We ran DFT-r2SCAN on ordered AgAlSeTe0.5S0.5 (space group No. 1) (at 2 GPa) (remark: without LO-TO splitting) and found that its highest Γ-point phonon frequency is 429 cm-1.
When CsK2InCl6 (space group No. 146) (-2% biaxial strain in the (0001) plane) is calculated with DFT-PBEsol (remark: without LO-TO splitting), the highest Γ-point phonon frequency is 264 cm-1.